The (110) surface of Ta3MoSi2 (space group Fmm2) (6.5 Å film) was studied in DFT-r2SCAN, where its near-Fermi-level density of states (DOS, window half-width ≈ 0.2 eV) equals 0.575 states/eV per atom.

Within revTPSS, Ir₂Mg₂Si (space group P4/mbm, #127) is found to have a near-Fermi-level density of states (DOS, window half-width ≈ 0.4 eV) of 0.413 states/eV per atom.

Within DFT (LDA), neutral antisite Sn on the Au sublattice (SnAu) in SnAuCu (space group F4̄3m, #216) (24 atoms/cell) is found to have a near-Fermi-level density of states (DOS, window half-width ≈ 0.4 eV) of 0.364 states/eV per atom.

Within DFT-HSE06, Al₃B₂As₅ (space group Imm2, #44) is found to have a computed min. direct gap of 1.464 eV.